We ran r²SCAN+rVV10 on one adsorbed Re atom on an Ir(111) substrate and found that its adatom–Ir bond length (shortest) at the most stable site is 2.33 Å, its adatom z coordinate at its ground-state site, with the clean surface's topmost atom at z = 0 is 1.69 Å, its Bader partial charge at the energetically preferred site is 0.48 e, its magnitude of the adatom's Hirshfeld magnetic moment (spin only) at the lowest-energy site is 0.00 Bohr magnetons and its hcp-site energy referenced to the fcc site is -0.126 eV.